Simulation summary

formula; symmetry; functional; ΔEf [eV/atom]
Cd6S5Te; #8; PET-OMat-S (machine-learned potential); -0.59
BaPdAgCd; #160; PBEsol; -0.37